Calculated properties

amorphous InGaZnO4, Ga atom (bonded to 4 O at 1.81 to 1.87 Å) (the lower in coupling of 2 such), defect-free, quenched sample 5 by HSE06 on r2SCAN geometries (remark: such values missed their lab check; a learned potential made the glass) -> quadrupole coupling C_Q of ⁷¹Ga 15.8 MHz